DFT results

the study of doping limits (r2SCAN, against HSE06's band edges) run on β-magnesium arsenide (space group P-3m1) finished: n-type doping limit (E_CBM − EF) = 0.07 eV, E_pin(p-type) − E_VBM = -0.51 eV, max(n-type doping limit below CBM, p-type doping limit above VBM) = 0.07 eV
the study of doping limits (r2SCAN, against HSE06's band edges) run on ordered Mg0.25Cd0.25Zn0.5S (space group I-42m) finished: n-type doping limit (E_CBM − EF) = -0.08 eV, E_pin(p-type) − E_VBM = 0.08 eV, max(n-type doping limit below CBM, p-type doping limit above VBM) = 0.08 eV